Computed values

| Crystal | Space group | System | Theory | Average volume per atom [Å^3/atom] |
|---|---|---|---|---|
| In2Ag2Sn3 | I4/mmm, #139 | - | PBEsol | 23 |
| YNiAl4Si2 | R-3m, #166 | - | PBEsol | 18 |
| CsPbCO3H | P-6m2, #187 | P = 4.5 GPa | PET-OMat-S (machine-learned potential) | 17 |
| ordered Si0.5Sn0.5 | P3m1, #156 | (0001)-plane biaxial strain: -1.5% | PET-MAD-S 1.6 (machine-learned potential) | 27 |